CH<sub>3</sub>C(C)CHC(CH<sub>3</sub>)CHO* dissociation to CH<sub>3</sub>C(C)CHC(CH<sub>3</sub>)CO* + H* at the (0001) surface of ruthenium; harmonic transition-state theory on rev-vdW-DF2 (remark: this method missed its lab check on barriers); log10 k<sub>fwd</sub> (s⁻¹) at 200 °C: 12.8; log10 k<sub>fwd</sub> (s⁻¹) at 300 °C: 12.8; log10 k<sub>fwd</sub> (s⁻¹) at 400 °C: 12.9; log10 of the reverse rate constant in s⁻¹ at 300 °C, per site at unit coverages: 5.8
the reaction MoO2Cl2* → MoOCl2* + O* on Mo(110) precovered with 6.2 O per nm², 1.12 nm² cell; harmonic transition-state theory on RPBE//rev-vdW-DF2 (remark: the layer rearranges into a higher form than its reference, and a lower one may exist; an adsorbed state may be short-lived; it may split as it lands); log10 k<sub>fwd</sub> (s⁻¹) at 200 °C: 7.3; log10 k<sub>fwd</sub> (s⁻¹) at 300 °C: 8.4; log10 k<sub>fwd</sub> (s⁻¹) at 400 °C: 9.1